DFT results

According to HSE06 hybrid DFT, Cr3Mn3Te8 (chromium manganese telluride) (R-3m, No. 166) has a largest local spin magnetic moment μ_spin of 4.538 Bohr magnetons.

At the r2SCAN meta-GGA level, WRh2 intermetallic (Fmmm, No. 69) shows a unit-cell parameter a of 3.896 Å, a unit-cell parameter b of 3.897 Å, a c-axis length of 11.40 Å, a volumetric mass density of 14.95 g/cm3, a mean nearest-neighbour (NN) spacing of 2.685 Å and an average distance d_avg from W to the 12 nearest atoms of 2.709 Å.